First-principles data

## the gas-phase reaction Hf(CH2tBu)Cl3 → HfCl3 + CH2tBu
PBE0-D3(BJ) results
remark: not checked against measurements
BDE_298: 301.7 kJ/mol
ΔS(298 K, 1 bar) for the reaction: 187 J/(mol K)